DFT results

Q: What does r2SCAN give for monoclinic As₄Ni₃PdTi₃ (space group Pm)?
A: The formation energy is -0.7 eV/atom.

Q: What does r2SCAN give for orthorhombic Au₆CaCu₆ (space group Immm)?
A: The interband ε2 (3 eV) is 8.8 and the interband ε2 (5 eV) is 4.4.

Task: estimate the r2SCAN result for Ba2Ni5Ga4 (space group Fmmm).
Answer: electrons per atom (filled shells, Ga 4p) 2.5 and band centre from the Fermi level (filled shells, Ga 4p) -2.82 eV

Task: estimate the HSE06 result for monoclinic Bi₂IrO₆ (space group Pc).
Answer: computed band gap 0.6 eV

Q: What does r2SCAN+rVV10 give for monoclinic K₂PaSe₄Sr (space group P2/m)?
A: The sizes of spin moments (with spin-orbit coupling, Pa) is 0.90 μB.

Q: What does r2SCAN give for tetragonal Al₅CaPt (space group P4/mmm)?
A: The resistivity times mean free path along worst axis is 27.7 ×10⁻¹⁶ Ω m².

Q: What does r2SCAN give for monoclinic Ge₃Pd₉Sr (space group C2/m)?
A: The mean Bader charge (Sr) is 1.41 e, the mean Bader charge (Pd) is -0.28 e and the mean Bader charge (Ge) is 0.36 e.

Q: What does r2SCAN give for tetragonal Al₂CoFe₂PtTi₂ (space group P4̄m2)?
A: The mean Bader charge (Ti) is 1.39 e, the mean Bader charge (Fe) is -1.00 e, the mean Bader charge (Co) is -1.63 e, the mean Bader charge (Pt) is -2.60 e and the mean Bader charge (Al) is 1.72 e.

Task: estimate the HSE06 result for triclinic AuBr₈Te (space group P1̄).
Answer: computed least direct gap 1.84 eV, computed band gap with spin-orbit coupling 1.78 eV and computed least direct gap with spin-orbit coupling 1.79 eV

Task: estimate the r2SCAN+rVV10 result for rhombohedral AsBiSn₂ (space group R3̄m).
Answer: states at the Fermi level 0.45 per eV per atom

Q: What does r2SCAN+rVV10 give for tetragonal B₂Ca₂FeRu (space group P4̄m2)?
A: The reflectance (450 nm) is 32 %, the reflectance (550 nm) is 36 %, the reflectance (633 nm) is 48 % and the reflectance (650 nm) is 48 %.

Q: What does r2SCAN+U give for trigonal BaMo₂O₈V (space group P3̄m1)?
A: The energy above hull is 93 meV/atom and the density is 4.16 g/cm³.

Task: estimate the r2SCAN result for Hf6NiGe2 (space group P-62m).
Answer: field gradient Vzz (Ni) 9.00 ×10²¹ V/m², field gradient's asymmetry (Ni) 0.00, quadrupole coupling size (Ni) 35.3 MHz, highest NQR line (Ni) 17.6 MHz, field gradient Vzz (Ge) 4.38 ×10²¹ V/m² and field gradient's asymmetry (Ge) 0.00

Task: estimate the r2SCAN result for hexagonal Ba₆O₁₇Sc₂Ti₄ (space group P6₃/mmc).
Answer: volume 15 Å³/atom

Q: What does HSE06 give for triclinic CO₇SiY₂ (space group P1̄)?
A: The computed band gap is 6.9 eV.

Task: estimate the r2SCAN result for monoclinic GeNaO₅Ta (space group C2/c).
Answer: electrons per atom (filled shells, Ge 4s) 0.5, band centre from the valence band top (filled shells, Ge 4s) -6.96 eV, electrons per atom (filled shells, Ge 4p) 0.9, band centre from the valence band top (filled shells, Ge 4p) -3.89 eV, electrons per atom (filled shells, Ta 5d) 2.3 and band centre from the valence band top (filled shells, Ta 5d) -3.43 eV